crystal	symmetry	system	theory	remark	substitution energy [eV]
Ge7S2Se4Te	R3m	antimony-for-tellurium substitution, 1-in-4 replacement	r2SCAN+SOC	doubtful: it includes the strain energy of another functional's geometry	0.55
Ag3CuIn4Te8	P-4	antimony-for-tellurium substitution (next to 1 Ag, 1 Cu and 2 In), 1-in-16 replacement	r2SCAN+rVV10	-	1.06